When orthorhombic WTi3O8 in C222, no. 21 ((010) plane strained biaxially by -3%) is calculated with DFT-PBEsol, the cell volume per atom is 11.6 Å³ per atom.
We ran DFT-PBEsol on trigonal GaAl2N3 in P-3m1, no. 164 ((10-10) in-plane biaxial strain of +3.6%, no out-of-plane cell relaxation) and found that its low-frequency dielectric constant is 42.4.
When delta-molybdenum mononitride in P6_3mc, no. 186 is calculated with DFT-PBE, the cell parameter a is 5.750 angstrom, the c is 5.666 angstrom, the mass density is 9.004 g/cm³, the mean nearest-neighbour distance is 2.149 angstrom, the shortest N nearest-neighbour distance is 2.133 angstrom and the largest N–ligand distance in the first coordination shell is 2.230 angstrom. In experiments on it, a = 5.725, c = 5.608 Å (hexagonal, superstructure cell with doubled axes). In experiments on MoN (hexagonal), the density is 9.18 g/cm³ (theoretical (full) density).
We ran MACE-MPA-0 (machine-learned potential) on L11 CuNi and found that its cell volume per atom is 11.4 Å³ per atom.
When CsTlCl3 in Fm-3m (+2% uniaxial strain along [111]) is calculated with DFT-r2SCAN, the cell parameter a is 11.19 angstrom, the mass density is 4.212 g/cm³, the mean nearest-neighbour distance is 2.906 angstrom, the shortest Cl nearest-neighbour distance is 2.608 angstrom, the largest Cl–ligand distance in the first coordination shell is 2.608 angstrom and the average transverse strain is -0.827 %.
When orthorhombic Cs2AuInCl6 in Pmn2_1, no. 31 is calculated with DFT-PBE, the largest Cl–ligand distance in the first coordination shell is 2.746 angstrom.
We ran rev-vdW-DF2 on monoclinic Sn2Ge2SSe3 in Pm, no. 6 (+3.6% [010]/[001] shear strain) and found that its theoretical energy band gap is 0.57 eV.
When Te2MoO9 in P4/mmm is calculated with MACE-MPA-0 (machine-learned potential), the cell volume per atom is 14.1 Å³ per atom.
We ran DFT-PBEsol on rutile-type nickel fluoride (remark: doubtful) and found that its G_VRH is 41.02 GPa and its aggregate Young's modulus Y (VRH) is 111.1 GPa. Experimentally, NiF2 (P42/mnm) has a shear modulus of 45.9 GPa.
We ran DFT-r2SCAN on tetragonal sodium octafluoroprotactinate(V) (Na3PaF8) in I4/mmm, no. 139 (remark: doubtful) and found that its directional harmonic mean hole mass ⟨1/mh*⟩⁻¹ is 2.920 m_0.
When InAl3C3 in P-6m2 (-0.5% uniaxial strain along [0001]) is calculated with DFT-r2SCAN, the density of states within about 0.2 eV of the Fermi energy is 0.201 states/eV per atom.
When tetragonal CdHgTe2 in P-4m2, no. 115 ((100) plane strained biaxially by +2%) is calculated with DFT-PBEsol, the c is 6.620 angstrom, the mass density is 6.706 g/cm³, the mean nearest-neighbour distance is 2.832 angstrom, the shortest Te nearest-neighbour distance is 2.828 angstrom, the largest Te–ligand distance in the first coordination shell is 2.848 angstrom and the relative change in the (100) interplanar spacing is -1.823 %.
When monoclinic Ni2Cr2O7 in C2/m, no. 12 is calculated with DFT-r2SCAN, the maximum local spin moment is 1.620 Bohr magnetons.
When GeTi3Se8 in P-4m2 (at 1 GPa) is calculated with DFT-r2SCAN, the density of states within about 0.4 eV of the Fermi energy is 0.308 states/eV per atom.
We ran DFT-r2SCAN on Mn in Fm-3m and found that its elastic stiffness c44 is 194.6 GPa, its Poisson's ratio (Hill) is 0.294, its aggregate compressional wave velocity VP is 7.401 km s⁻¹, its S-wave velocity of the polycrystalline material is 3.998 km s⁻¹ and its Debye temperature from elastic constants is 606.6 K. Measurements on Mn (A12, I-43m) find a transverse speed of sound of 3.28 km/s. Measurements on Mn (I-43m) find a Poisson's ratio of 0.24 (polycrystal, derived from measured elastic moduli) and a longitudinal speed of sound of 5.56 km/s (298 K). Measurements on Mn (cubic (complex), I-43m) find a Debye temperature of 410 K (calorimetric).
When monoclinic Co2GeSi in P2_1, no. 4 (uniaxial strain ∥ [100]: +1%) is calculated with DFT-PBEsol, the cell volume per atom is 11.3 Å³ per atom.
We ran rev-vdW-DF2 on tetragonal CdSnS2 in P4/nmm, no. 129 and found that its density of states within about 0.2 eV of the Fermi energy is 0.207 states/eV per atom.
When tetragonal KYSn2O6 in P4/mmm, no. 123 is calculated with DFT-PBE, the electron effective mass m* is 0.20 m_0.
We ran DFT-PBEsol on orthorhombic NbWO4 in Cmmm, no. 65 (uniaxial strain ∥ [010]: -0.8%) and found that its cell parameter a is 6.979 angstrom, its lattice constant b is 6.987 angstrom, its c is 2.776 angstrom, its mass density is 8.362 g/cm³, its mean nearest-neighbour distance is 1.985 angstrom and its shortest Nb nearest-neighbour distance is 2.012 angstrom.
When tapiolite iron(II) tantalate (ferromagnetic (001) planes stacked antiferromagnetically) is calculated with DFT-PBEsol (remark: doubtful: the gap is so narrow that the bands may be crossed or inverted), the theoretical direct gap Eg,dir is 0.132 eV.
When trigonal InGaN2 in P3m1, no. 156 ((0001) plane strained biaxially by +1.5%) is calculated with PET-OMAD-S (machine-learned potential) (remark: without LO-TO splitting), the highest optical phonon frequency at Γ is 623 cm⁻¹.
When hexagonal InAlTe3 in P6_3/mmc, no. 194 is calculated with DFT-PBE, the lowest optical phonon frequency at Γ (imaginary shown as negative) is -78.51 cm⁻¹.
We ran DFT-PBE on rhombohedral lead metatantalate (PbTa2O6) in R3, no. 146 and found that its directional harmonic mean hole mass ⟨1/mh*⟩⁻¹ is 2.390 m_0.
When tetragonal CaPbNb2O6 in P4mm, no. 99 is calculated with SevenNet-l3i5 (machine-learned potential), the cell volume per atom is 13.5 Å³ per atom.
We ran PBE+U on rhombohedral YMn2SbO6 in R3, no. 146 and found that its maximum local spin moment is 4.600 Bohr magnetons.
When a two-dimensional (2D) nanosheet of In3Ga5Se8 (in-plane εxx = εyy = -2%) is calculated with DFT-PBE (remark: doubtful), the valence band maximum below the vacuum level is 5.85 eV.
We ran DFT-PBE on orthorhombic CdZnAs4 in F222, no. 22 and found that its G_VRH is 22.43 GPa, its aggregate Young's modulus Y (VRH) is 56.83 GPa, its Poisson's ratio (Hill) is 0.267, its aggregate compressional wave velocity VP is 3.588 km s⁻¹ and its S-wave velocity of the polycrystalline material is 2.023 km s⁻¹.
When trigonal Sn5S7Se3 in P3m1, no. 156 (P3m1-ordered, unlike-pair fraction 10%) is calculated with PBE+D3(BJ), the total energy with respect to the P3m1 configuration with 30% unlike-atom pairs is -1.231 meV per atom.
We ran DFT-PBE on trigonal NbW3CrN5 in P3m1, no. 156 and found that its density of states within about 0.2 eV of the Fermi energy is 0.584 states/eV per atom and its DOS spin polarization near EF is 26.88 %.
We ran LAK on orthorhombic Ti3Sn (uniaxial strain ∥ [010]: +2%) and found that its density of states within about 0.2 eV of the Fermi energy is 0.801 states/eV per atom.
We ran PET-OMAD-S (machine-learned potential) on hexagonal ZrSiC2 in P6_3mc, no. 186 ((0001) plane strained biaxially by -1%) and found that its cell volume per atom is 13.1 Å³ per atom.
When In2GaAlN4 in P3m1 (at 6 GPa) is calculated with DFT-PBE, the theoretical energy band gap is 0.65 eV.